DFT results

monoclinic ordered Si0.5Ge0.5(001) surface (C2/c, no. 15), 11.1 Å thick hydrogen-passivated film / MACE-MPA-0 (machine-learned potential) / surface energy referenced to the bulk and molecular H2 0.334 J/m^2
alpha-Sn (Fd-3m), (111) surface, 7.6 Å film, hydrogen-capped / r2SCAN+rVV10 (remark: doubtful: it includes the strain energy of another functional's geometry) / surface energy referenced to the bulk and molecular H2 0.486 J/m^2
3C-carborundum(110) surface, 7.7 Å thick hydrogen-passivated film / PET-OMat-S (machine-learned potential) / surface energy referenced to the bulk and molecular H2 -0.200 J/m^2
SnGe (P63mc), (11-20) surface, 8.6 Å film, hydrogen-capped / PBE+D3(BJ) (remark: doubtful: it includes the strain energy of another functional's geometry) / surface energy referenced to the bulk and molecular H2 0.562 J/m^2
4H-germanium(0001) surface, 13.1 Å thick hydrogen-passivated film / PBEsol / surface energy referenced to the bulk and molecular H2 0.294 J/m^2
diamond cubic Si (Fd-3m), (111) surface, 12.6 Å film, hydrogen-capped / r²SCAN (remark: doubtful: it includes the strain energy of another functional's geometry) / surface energy referenced to the bulk and molecular H2 0.125 J/m^2